| compound | space group | case | method | anisotropic Eliashberg Tc with the r2SCAN functional (incl. SOC correction, if any) [K] |
|---|---|---|---|---|
| Zr6Ti12O | R-3m, no. 166 | - | anisotropic Eliashberg theory in r2SCAN | 3.2 |
| Sc2RuZn3 | P63/mmc, no. 194 | spin-orbit: if heavy | anisotropic Eliashberg theory in r2SCAN | 3.3 |